SiH2Cl2 adsorbed on Si-terminated IrSi(011) (axes b < a < c) precovered with 8.9 Cl per nm², 1.57 nm² cell by RPBE//rev-vdW-DF2 (remark: the same calculation in rev-vdW-DF2 missed its lab check on clean surfaces) → surface binding energy of the adsorbate, Eb (negative if bound) 0.26 eV
cubic yttrium oxide in #206, zirconium–silicon complex (Zr_Y–Si_Y), charge +1, spin 1/2, on the Y site with 6 O at a mean 2.28 Å and the Y site with 6 O at a mean 2.28 Å, about C1 symmetry, nucleus: O with 4 Y at 2.24 to 2.31 Å, 4.25 Å from the atom with the most spin by PBEsol on HSE06 geometries (remark: this charge is never the stable one) → ¹⁷O isotropic hyperfine coupling constant -11.2 MHz, ¹⁷O anisotropic hfi parameter (A∥ − a)/2 -2.10 MHz, ¹⁷O quadrupole coupling constant -0.94 MHz, N↑ − N↓ in the atom's Voronoi cell 0.043 electrons
clean Cu(111) surface after addition of 1.5 I/nm², recoil ejection of CuI from the surface, kick along the outward normal to the group CuI as a whole with ligands that it shared with its neighbours, which has 9 Cu-Cu and 2 I-Cu bonds to the surface and whose Cu lies 2.22 Å below the highest atom, 0.66 nm² cell at 0 K, one trajectory after a recoil of 5.343 eV by r2SCAN molecular dynamics → Ek of CuI normal to the surface (t = 23.72 fs) 4.75 eV, Ek of CuI normal to the surface (t = 48.87 fs) 3.90 eV, Ek of CuI normal to the surface (t = 75.71 fs) 3.03 eV, Ek of CuI normal to the surface (t = 105.79 fs) 2.21 eV, Ek of CuI normal to the surface (t = 141.14 fs) 1.51 eV, Ek of CuI normal to the surface (t = 188.97 fs) 0.88 eV
monoclinic zirconia, tantalum interstitial migration, path: the lowest for long-range travel along one line, charge +2 by PBEsol (remark: a rival form or path lies close; the supercell may bias an open shell's anisotropy; not checked against measurements) → lowest principal component of the activation elastic dipole tensor, transition state minus the orientation average of the ground state (positive if the crystal expands) -10.0 eV, ΔP2 (ΔP1 ≤ ΔP2 ≤ ΔP3), principal values of the saddle-point elastic dipole minus the orientation-averaged ground-state dipole, positive = expansive 6.9 eV, largest eigenvalue of ΔPij = Pij(saddle) − ⟨Pij(ground state)⟩ averaged over orientations (positive for lattice expansion) 19.0 eV